compound  system  theory  remark  areal density of Zr(film)–Ti(electrode) contacts [per nm²]  smallest interatomic separation between film-side Zr and electrode-side Ti [angstrom]  mean contact distance d(Zr_film–Ti_electrode) [angstrom]
shorted capacitor of polar (Pca21) Hf0.5Zr0.5O2 (001) on Ti-ended TiN(111) and under Ta-ended TaN(111)  8 cation planes thick, ordered alloy, rock-salt TiN and rock-salt TaN strained to fit the film, abrupt single-domain model, polarization counted from cubic fluorite, polarized away from the top interface, at the interface that the polarization points toward  r²SCAN+rVV10  not checked against measurements; an electrode reconstructed; the film became distorted at an interface; the film reconstructed here  13.9  2.88  3.37